Computed values

| compound | symmetry | functional | energy relative to the Cmm2 order [meV/atom] |
|---|---|---|---|
| ZrGe2SiO8 | Imm2, No. 44 | r2SCAN | -4.699 |